Calculated properties

tetragonal HgCaC4N4S4 (I-4)
functional: r2SCAN+SOC
CBM effective mass: 1.76 m_0